Simulation summary

r2SCAN+rVV10 run on PdN6H12O4 in #12 (remark: doubtful: two programs disagree under rev-vdW-DF2) finished: volume = 9 Å³ per atom
GLLB-SC run on BaSrTi2O6 in #107, +1.5% uniaxial strain along [100] finished: calculated band gap = 3.9 eV; vs experiment: Ba0.5Sr0.5TiO3 (alloy, Pm-3m): optical gap = 3.96 eV (film)
hybrid DFT (HSE06) run on ScMnO3 in #167 finished: magnetic moment = 0.8 μB per atom
PET-OMAD-S (machine-learned potential) run on SnGeSi14 in #111 (remark: without LO-TO splitting) finished: highest zone-center phonon = 487 cm⁻¹
PET-MAD-S 1.6 (machine-learned potential) run on W4Hf3Si5 in #8 finished: bulk modulus = 162 GPa
SevenNet-l3i5 (machine-learned potential) run on CuCo7 in #123 finished: elastic constant C44 = 119.5 GPa
DFT-PBEsol run on Pt3Fe in #221, on the lattice of Ni3Fe finished: density of states within about 0.2 eV of the Fermi level = 1.054 states/eV per atom, mean Fermi velocity = 3.854 10⁵ m/s, spin polarisation near the Fermi level = -36.77 %, largest spin moment on one atom = 2.500 μB; vs experiment: unstrained Pt3Fe (phase not stated): ordered moment = 3.3 μB (for Fe)
LAK run on WMoNi2 in Pmm2 (remark: doubtful) finished: mean Fermi velocity = 3.435 10⁵ m/s